First-principles data

Crystal  Case  Theory  Remark  Result
sapphire (Al₂O₃)  La-O pair (La_Al–Oᵢ), charge -1, spin 1/2, about C1 symmetry  DD-PBE0 on HSE06 geometries  this charge is never the stable one  total net spin on aluminum atoms -0.03 electrons; total net spin on lanthanum atoms 0.00 electrons; total net spin on oxygen atoms 1.02 electrons
2H-AlN  Be-Sc pair (Be_Al–Sc_Al), charge +1, spin 1, about C1 symmetry  PBEsol on HSE06 geometries  not a gapped ground state in this method  total net spin on aluminum atoms 0.05 electrons; total net spin on beryllium atoms 0.01 electrons; total net spin on nitrogen atoms 1.90 electrons; total net spin on scandium atoms 0.05 electrons